Calculated properties

- rock salt hafnium mononitride: r2SCAN+rVV10 bulk modulus 297 GPa; vs expt.: bulk modulus = 306 GPa (rock salt)
- RuVO4 [P21/c], -1% biaxial strain in the (001) plane: PBEsol lattice constant a 4.737 Å, lattice constant b 4.721 Å, lattice constant c 4.823 Å, density 6.652 g/cm³, mean distance to the nearest neighbour 1.921 Å, shortest distance from Ru to its first shell of neighbours 1.958 Å
- iron disilicide [No. 123], uniaxial strain ε = -1.5% along [100]: PBE (remark: without LO-TO splitting) highest zone-center phonon 541 cm⁻¹
- TaNb2N3 [P-6m2]: rSCAN density of states within about 0.2 eV of the Fermi level 0.072 states/eV per atom
- Pb2Hg3SeTe4 [Imm2], +2.4% shear strain between [001] and [100]: HSE06 theoretical band gap 0.92 eV
- lautite (CuAsS) [No. 62], +1% (010) biaxial strain: PBE+D3(BJ) density of states within about 0.4 eV of the Fermi level 0.085 states/eV per atom
- PbAl2HfO6 [No. 123]: r2SCAN+rVV10 (remark: without LO-TO splitting) highest zone-center phonon 868 cm⁻¹
- Mo2Ni [P-3m1]: WC density of states within about 0.2 eV of the Fermi level 1.091 states/eV per atom, mean Fermi velocity 3.671 10⁵ m/s